Calculated properties

Crystal	Symmetry	System	Theory	Remark	Result
hexagonal SiC	P6<sub>3</sub>mc	B_i at the C core of the vacancy-type Frank partial, 4H, 1/4[0001] Burgers vector, ⟨11-20⟩ line, (0001) fault, lowest core configuration found, one defect per 12.3 Å of dislocation line	r²SCAN	this method missed its lab check in Si; the clean core has a lower form, which was corrected for; the core shifts or is rebuilt, so it depends on the defects' spacing	segregation energy from the bulk (charge state +1) to the dislocation core (charge state 0), Fermi level at mid-gap, sign chosen so that positive means attraction 5.78 eV; defect–dislocation interaction energy at defect charge q = +2, with attraction counted as positive 4.67 eV; defect–dislocation interaction energy at defect charge q = +1, with attraction counted as positive 5.10 eV; defect–dislocation interaction energy at defect charge q = 0, with attraction counted as positive 6.93 eV
cubic GaAs	F-43m	Ge_As at the Ga core of the 30° Shockley partial dislocation, Burgers vector 1/6⟨112⟩, line along ⟨110⟩, glide plane (111), core structure: glide set, with its core atoms paired along the line, one defect per 16.0 Å of line	dielectric-dependent r2SCAN hybrid on r2SCAN geometries	the same calculation in r2SCAN missed its lab check in Si; only the best place tried, as it's hardly bound or is repelled; includes the potential of a charged line, which depends on the cell	segregation energy from the bulk (charge state -1) to the dislocation core (charge state +1), Fermi level at mid-gap, sign chosen so that positive means attraction 0.01 eV
cubic Si	Fd-3m	Ge_i at the interstitial-type Frank partial, Burgers vector 1/3⟨111⟩, line along ⟨110⟩, fault plane (111), core structure: 5/7 ring, with every atom fourfold, one defect per 15.4 Å of line	HSE06 on r2SCAN geometries	the same calculation in r2SCAN missed its lab check; the core shifts or is rebuilt, so it depends on the defects' spacing	binding energy to the dislocation (positive = attractive) at a Fermi level 0.19 eV above the VBM 2.19 eV; binding energy to the dislocation (positive = attractive) at a Fermi level 0.8 eV above the VBM 3.06 eV
cubic InP	F-43m	P-site C in the core of the 30° P-core Shockley partial, Burgers vector 1/6⟨112⟩, line along ⟨110⟩, glide plane (111), core structure: glide set, with its core atoms paired along the line, one defect per 16.7 Å of line	HSE06 on r2SCAN geometries	the same calculation in r2SCAN missed its lab check in Si; includes the potential of a charged line, which depends on the cell	defect–dislocation interaction energy at defect charge q = -1, with attraction counted as positive 0.40 eV